Computed values

Crystal; Symmetry; System; Theory; Result
AlB; R3m; -; r2SCAN; net moment 0.00 μB/atom
TaMoO5; C2/c; -; r2SCAN+U; "density 6.98 g/cm³; energy above competing phases 58 meV/atom"
OsMn₃V₄; Pmmm; no spin; r2SCAN; bulk modulus 274 GPa
Ba2MnO3; C2/c; -; HSE06; theoretical least direct gap 3.28 eV